Computed values

uncovered (111) face of platinum, surface Pt atom (bonded to 9 Pt, and to Cl of the adsorbate; level with the adsorbate-free surface's top heavy atom; one of 3 alike) beside reacted SiMe3Cl (split into C3H9Si (on Pt) and Cl (on Pt)), adsorbate coverage of 0.94 per nm² by r²SCAN+rVV10 (remark: other products may be lower) => Pt-Pt bond length (min) 2.68 Å, maximum Pt–Pt bond length 2.99 Å, interatomic distance of the Pt-Cl bond (substrate to adsorbate) 2.47 Å